DFT results

Task: estimate the r²SCAN result for Ta2MnFe3 (R-3m).
Answer: plasma frequency ωp 3.53 eV, rms Fermi velocity ⟨v_F²⟩^(1/2) 2.97 ×10⁵ m/s, resistivity–mean free path product (ρλ) 12.5 ×10⁻¹⁶ Ω m², smallest principal plasma frequency 3.49 eV, maximum plasma energy ħω_p 3.55 eV and ρλ along the most favorable axis 12.4 ×10⁻¹⁶ Ω m²

Q: What does r²SCAN give for Ni2 Rh1 Sc4 Zn1 (R3̄m, no. 166)?
A: The plasma frequency ωp is 4.72 eV, the rms Fermi velocity ⟨v_F²⟩^(1/2) is 5.00 ×10⁵ m/s, the resistivity–mean free path product (ρλ) is 11.5 ×10⁻¹⁶ Ω m², the smallest principal plasma frequency is 4.69 eV, the maximum plasma energy ħω_p is 4.79 eV and the ρλ along the most favorable axis is 11.3 ×10⁻¹⁶ Ω m².

Task: estimate the r²SCAN result for Ca1 Ge1 P1 (P4/nmm, no. 129).
Answer: plasma frequency ωp 4.45 eV, rms Fermi velocity ⟨v_F²⟩^(1/2) 8.35 ×10⁵ m/s, resistivity–mean free path product (ρλ) 22.6 ×10⁻¹⁶ Ω m², smallest principal plasma frequency 2.40 eV, maximum plasma energy ħω_p 5.18 eV and ρλ along the most favorable axis 17.6 ×10⁻¹⁶ Ω m²

Task: estimate the r²SCAN result for Mg2 Ru1 Sc1 (P4mm, no. 99).
Answer: plasma frequency ωp 4.33 eV, rms Fermi velocity ⟨v_F²⟩^(1/2) 5.58 ×10⁵ m/s, resistivity–mean free path product (ρλ) 15.5 ×10⁻¹⁶ Ω m², smallest principal plasma frequency 4.22 eV, maximum plasma energy ħω_p 4.55 eV and ρλ along the most favorable axis 14.6 ×10⁻¹⁶ Ω m²

Task: estimate the r²SCAN result for Ca5Rh2Ag2 (Cmce).
Answer: plasma frequency ωp 2.40 eV, rms Fermi velocity ⟨v_F²⟩^(1/2) 3.37 ×10⁵ m/s, resistivity–mean free path product (ρλ) 30.9 ×10⁻¹⁶ Ω m², smallest principal plasma frequency 2.29 eV, maximum plasma energy ħω_p 2.54 eV and ρλ along the most favorable axis 28.2 ×10⁻¹⁶ Ω m²

Q: What does r²SCAN give for Ca1 Cu1 Ge3 (P2/m, no. 10)?
A: The plasma frequency ωp is 3.81 eV, the rms Fermi velocity ⟨v_F²⟩^(1/2) is 6.25 ×10⁵ m/s, the resistivity–mean free path product (ρλ) is 23.1 ×10⁻¹⁶ Ω m², the smallest principal plasma frequency is 2.10 eV, the maximum plasma energy ħω_p is 4.57 eV and the ρλ along the most favorable axis is 17.1 ×10⁻¹⁶ Ω m².

Task: estimate the r²SCAN result for As2 Si2 Y5 (Cmce, no. 64).
Answer: plasma frequency ωp 2.10 eV, rms Fermi velocity ⟨v_F²⟩^(1/2) 2.37 ×10⁵ m/s, resistivity–mean free path product (ρλ) 28.7 ×10⁻¹⁶ Ω m², smallest principal plasma frequency 1.65 eV, maximum plasma energy ħω_p 2.33 eV and ρλ along the most favorable axis 24.1 ×10⁻¹⁶ Ω m²

Q: What does r2SCAN+rVV10 give for Ge1 Te4 Y1 (Cmc2₁, no. 36)?
A: The plasma frequency ωp is 2.20 eV, the rms Fermi velocity ⟨v_F²⟩^(1/2) is 4.37 ×10⁵ m/s, the resistivity–mean free path product (ρλ) is 46.9 ×10⁻¹⁶ Ω m², the smallest principal plasma frequency is 0.68 eV, the maximum plasma energy ħω_p is 3.38 eV and the ρλ along the most favorable axis is 21.0 ×10⁻¹⁶ Ω m².

Task: estimate the r²SCAN result for Mn3 Pt12 Ti1 (P4/mmm, no. 123).
Answer: plasma frequency ωp 4.19 eV, rms Fermi velocity ⟨v_F²⟩^(1/2) 3.71 ×10⁵ m/s, resistivity–mean free path product (ρλ) 11.6 ×10⁻¹⁶ Ω m², smallest principal plasma frequency 3.82 eV, maximum plasma energy ħω_p 4.37 eV and ρλ along the most favorable axis 10.7 ×10⁻¹⁶ Ω m²

Task: estimate the r²SCAN result for Al1 Zn1 Zr6 (P4/mmm, no. 123).
Answer: plasma frequency ωp 3.39 eV, rms Fermi velocity ⟨v_F²⟩^(1/2) 3.13 ×10⁵ m/s, resistivity–mean free path product (ρλ) 14.5 ×10⁻¹⁶ Ω m², smallest principal plasma frequency 3.34 eV, maximum plasma energy ħω_p 3.48 eV and ρλ along the most favorable axis 13.9 ×10⁻¹⁶ Ω m²

Q: What does r²SCAN give for Pd2CuAu (R-3m)?
A: The plasma frequency ωp is 6.14 eV, the rms Fermi velocity ⟨v_F²⟩^(1/2) is 6.32 ×10⁵ m/s, the resistivity–mean free path product (ρλ) is 9.22 ×10⁻¹⁶ Ω m², the smallest principal plasma frequency is 5.68 eV, the maximum plasma energy ħω_p is 6.35 eV and the ρλ along the most favorable axis is 7.85 ×10⁻¹⁶ Ω m².

Task: estimate the r²SCAN result for Ba2 Rh4 Si5 (Cmcm, no. 63).
Answer: plasma frequency ωp 0.89 eV, rms Fermi velocity ⟨v_F²⟩^(1/2) 1.90 ×10⁵ m/s, resistivity–mean free path product (ρλ) 137 ×10⁻¹⁶ Ω m², smallest principal plasma frequency 0.85 eV, maximum plasma energy ħω_p 0.93 eV and ρλ along the most favorable axis 128 ×10⁻¹⁶ Ω m²